First-principles data

When (0001) cleavage through a layer of interstitial H in Ru (P63/mmc) (1 H per 3 primitive in-plane unit cells (planar density 5.26 × 10¹⁴ cm⁻²), electrically neutral cell, fracture plane between layers initially 2.13 Å apart) is calculated with r²SCAN (remark: not checked against measurements), the relaxed work of separation W_sep (both surfaces combined) is 4.85 J/m^2.
When the gas-phase silylation Ni(tmeda)Cl2 + SiH4 → Ni(tmeda)(SiH3)Cl + HCl (tmeda: tetramethylethylenediamine) is calculated with PW6B95-D3(BJ)//ωB97X-D3(BJ) (remark: not checked against measurements), the ΔHr(T = 298 K) is 131.1 kJ mol⁻¹.